DFT results

Calculations on cubic Ni3Zr3As4 in I-43d, cubic with r2SCAN yield an average QTAIM charge of Zr of 1.73 e, an average QTAIM charge of Ni of -0.55 e and an average QTAIM charge of As of -0.89 e.
Calculations on rhombohedral cadmium iodide in R-3m, rhombohedral with r2SCAN+rVV10 yield a mean Bader basin volume V_Bader of Cd of 18.6 Å3 and a mean Bader basin volume V_Bader of I of 44.4 Å3.